Simulation summary

[revTPSS] AgAu₃Al₄O₈ in Imm2, no. 44 (remark: doubtful: it includes the strain energy of another functional's geometry): AgAlO₂–AuAlO₂ mixing energy (P63/mmc endmembers as reference) = -7.458 meV per atom
[HSE06] Ti₄SnN₂O in P-6m2, no. 187, v_Ti⁰ (6-fold site), 32-atom cell, from the pure elements (remark: doubtful: it includes the strain energy of another functional's geometry): E_form = 1.31 eV
[optPBE-vdW] Y₄BiAs₂Se in P2/m, no. 10, v_Y⁰ (next to 3 As, 2 Bi and 1 Se), 32-atom cell: electronic DOS in a window of about ±0.4 eV centered on the Fermi energy = 0.217 states/eV per atom
[rVV10] 14H-lead(II) iodide, 2D form, 4 layers: ionisation energy = 6.23 eV
[r²SCAN+SOC] BaSrRhGe in R3m, (11-20) surface, 6.5 Å film: electronic DOS in a window of about ±0.2 eV centered on the Fermi energy = 0.771 states/eV per atom
[r2SCAN] PdAu in Pmma, no. 51, (100) face, 7.0 Å film: average nearest-neighbor distance = 2.803 Å, film thickness measured between the outermost atomic centers = 4.747 Å, min. internuclear distance = 2.802 Å
[LDA] Mo₂CoNi in I4/mmm, no. 139, (100) face, 3.7 Å film: theoretical band gap = 0.00 eV
[r2SCAN] titanium sesquioxide, (11-20)-oriented slab, about 8 Å thick: ionisation energy = 3.90 eV
[r2SCAN] Ni2ZrGe2 in I4/mmm: E_f = -0.58 eV per atom
[HSE06] Pb₃Zn₂S₂Te₃ in Cm, no. 8: unit-cell edge length a = 17.42 Å, unit-cell edge length b = 4.127 Å, c lattice constant = 11.17 Å
[r2SCAN] WRh₈, (110)-oriented slab, about 11 Å thick ({100} on the underlying cubic axes), with Co for the outermost Rh: work function = 4.14 eV
[sX-LDA] ordered In₀.₂Al₀.₈P₀.₆Sb₀.₄ in R3m, no. 160: theoretical min. direct gap = 0.787 eV
[r2SCAN] MgGa₂SnAs₄ in I-42m, no. 121: C33 = 96.42 GPa, C44 = 43.12 GPa, Poisson's ratio (Hill) = 0.272, isotropic aggregate VP = 4.713 km s⁻¹, S-wave velocity of the polycrystalline material = 2.639 km s⁻¹, Debye temperature from elastic constants = 298.6 K
[PBEsol] W₂CoNi₂Si₄ in Imm2, no. 44: Debye temperature from elastic constants = 404.1 K
[AM05] MgRhSb in F-43m, no. 216, Sn_Mg, 1 in 8: electronic DOS in a window of about ±0.4 eV centered on the Fermi energy = 0.569 states/eV per atom
[HSE06] Ti₃Ru₂ in P4/mmm, no. 123, (110) face, 4.3 Å film: work function = 4.18 eV